Q: What does r2SCAN+rVV10 give for a free-standing HfO2 slab (parent phase: monoclinic P21/c, orientation: (110), cation layers: 8) (HF uptake: 1 per 38 Å² per face) (remark: not checked against measurements)?
A: The bulk-referenced out-of-plane strain between cation planes 1 and 2 (labeled from the surface, two-face average) is -7.9 %, the bulk-referenced out-of-plane strain between cation planes 2 and 3 (labeled from the surface, two-face average) is 3.4 %, the bulk-referenced out-of-plane strain between cation planes 3 and 4 (labeled from the surface, two-face average) is -2.0 % and the bulk-referenced out-of-plane strain between cation planes 4 and 5 (labeled from the surface, two-face average) is 1.3 %.